Calculated properties

freestanding (100)-oriented nonpolar Pbcn HfO2 thin film with a thickness of 6 cation layers, indexed on a 4.9 × 5.7 × 5.2 Å cell, with 1 HF taken up on each face per 30 Å² cell by r²SCAN on r²SCAN+rVV10 geometries (remark: not checked against measurements) => surface energy σ (mean of both faces, relative to the crystal and free HF at 0 K) 0.7 J/m2, formation energy relative to monoclinic P21/c bulk and gas-phase HF at 0 K 299.6 meV per cation, E(parent bulk) − E(monoclinic P21/c bulk) 92.7 meV per cation, average adsorption energy E_ads per HF molecule, referenced to the clean slab (negative if favourable) -2.682 eV
vacuum-separated ZrO2 (101) slab containing 12 cation planes and constructed from the non-centrosymmetric orthorhombic structure (space group Pca2_1), polar axis c, with 1 × (F⁻ added on the positive face and O replaced by F on the negative face) per 37 Å² cell by LDA on r²SCAN+rVV10 geometries (remark: not checked against measurements) => surface energy σ (mean of both faces, relative to the crystal and free HF and H2O at 0 K) 1.2 J/m2, E − E_ref (ref.: bulk monoclinic P21/c with isolated HF and H2O at 0 K) 262.5 meV per cation, E(parent bulk) − E(monoclinic P21/c bulk) 40.1 meV per cation, E_vac at the face with positive polarisation charge referenced to E_vac at the face with negative polarisation charge -0.53 eV
PdAl(201) slab (P213), outer planes as cut: Pd/Pd/Al/Al at depths of 0.0/0.2/0.4/0.7 Å by optB88-vdW//rev-vdW-DF2 (remark: not checked against measurements) => surface energy σ 1.9 J/m2
isolated slab of 6 cation layers cleaved from bulk rutile TiO2 (P42/mnm) along the (101) plane, 2×1 cell, with 7 H2O taken up on each face per 50 Å² cell by LDA on r²SCAN+rVV10 geometries (remark: the same calculation in r2SCAN+rVV10 missed its lab check) => surface energy σ (mean of both faces, relative to the crystal and free H2O at 0 K) -1.6 J/m2, average adsorption energy E_ads per H2O molecule, referenced to the clean slab (negative if favourable) -1.326 eV
free-standing (0001) film of 5 cation layers cut from layered hexagonal (P63/mmc) GaN, indexed on a 3.3 × 3.3 × 4.7 Å cell, bare by r²SCAN on r²SCAN+rVV10 geometries (remark: not checked against measurements) => surface energy σ (mean of both faces) 0.4 J/m2, energy difference ΔE relative to the bulk P63mc wurtzite polymorph 595.2 meV per cation, energy of the crystal that it was cut from relative to the bulk wurtzite (P63mc) phase 498.2 meV per cation, magnitude of the vacuum-level step across the film 0.02 eV
unsupported (100) nanosheet comprising 6 cationic layers of m-Hf0.5Zr0.5O2 (P21/c), Hf and Zr in alternate planes, with 2 HF taken up on each face per 27 Å² cell by r²SCAN+rVV10 (remark: not checked against measurements) => surface energy σ (mean of both faces, relative to the crystal and free HF at 0 K) -0.8 J/m2, formation energy relative to monoclinic P21/c bulk and gas-phase HF at 0 K -214.7 meV per cation, average adsorption energy E_ads per HF molecule, referenced to the clean slab (negative if favourable) -2.412 eV
freestanding (11-20)-oriented α-Al2O3 (corundum structure, R-3c) film 6 cation layers thick, indexed on a 4.8 × 4.8 × 13.0 Å cell, with 2 H2O taken up on each face per 36 Å² cell by r²SCAN on r²SCAN+rVV10 geometries (remark: the same calculation in r2SCAN+rVV10 missed its lab check) => surface energy σ (mean of both faces, relative to the crystal and free H2O at 0 K) 0.5 J/m2, average adsorption energy E_ads per H2O molecule, referenced to the clean slab (negative if favourable) -2.035 eV
free-standing (11-20) film of 8 cation layers cut from hexagonal (P-3m1) La2O3, indexed on a 3.9 × 3.9 × 6.1 Å cell, bare by r²SCAN+rVV10 (remark: not checked against measurements) => surface energy σ (mean of both faces) 1.3 J/m2, energy relative to the bulk hexagonal (P-3m1) phase 424.3 meV per cation, magnitude of the vacuum-level step across the film 0.01 eV